Simulation summary

DFT-r2SCAN run on Ir2Ru [Immm, No. 71] finished: phonon-limited resistivity at 300 K along the best direction in r2SCAN = 6.62 μΩ cm, ratio of the highest to the lowest resistivity by direction in r2SCAN = 1.13, phonon-limited resistivity at 77 K by Ziman's formula in r2SCAN = 0.94 μΩ cm, rise of the phonon-limited resistivity with temperature at 300 K in r2SCAN = 0.368 % per K, Drude lifetime of the electrons at 300 K in r2SCAN = 8.0 fs, plasma energy in r2SCAN = 9.24 eV